Calculated properties

crystal  symmetry  case  method  remark  result
Ga3Se2S  P3m1  -0.75% biaxial strain in the (0001) plane  HSE06+D3  doubtful  electron effective mass 0.23 electron masses
Fe-Co-Ni compound Fe₃Co₄Ni₅  No. 123  -  LAK  -  computed band gap 0.00 eV
Tl₂MnF₄ (thallium manganese fluoride)  No. 139  -  rSCAN  doubtful: it includes the strain energy of another functional's geometry  formation energy -2.37 eV per atom
YIr₂P₂ (yttrium iridium phosphide)  No. 129  -  HSE06 hybrid DFT  -  computed band gap 0.00 eV